Calculated properties

When an inhibitor layer of p-toluidine (bound by toluidine → C7H8N* + ½ H2) on bare (110) face of tungsten (in-plane cell area 1.48 nm², areal density of 0.7 molecules/nm²) is calculated with r2SCAN+rVV10, the average C-W bond length to the surface is 2.44 Å, the average N-W bond length to the surface is 2.24 Å, the mean Bader (QTAIM) charge of a molecule's largest adsorbed fragment is -1.34 e and the difference in cell dipole moment, inhibited minus uninhibited surface (positive if its positive end points outward) is 0.91 e Å.